Computed values

| formula | system | method | remark | transition level above valence band of amorphous Al2O3 (0/-1) [eV] | transition level below conduction band of amorphous Al2O3 (0/-1) [eV] | transition level above valence band of amorphous SiO2 (0/-1) [eV] | transition level below conduction band of amorphous SiO2 (0/-1) [eV] |
|---|---|---|---|---|---|---|---|
| interstitial-type H defect near the boundary of non-crystalline Al2O3 on non-crystalline SiO2 | 4.3 Å into the amorphous SiO2 from interface 2, bonded to 1 O at charge +1, bonded to 1 Si at charge -1 | HSE | one site in one model; a metastable level; its rebonding leaves an atom further out short of a bond; the H stays a proton, with its electrons on the stack's own atoms; this method missed its lab check | 3.54 | 1.90 | 4.03 | 3.44 |